DFT results

With r²SCAN, we obtain for TiMoN in P4/nmm a computed bandgap of 0.00 eV.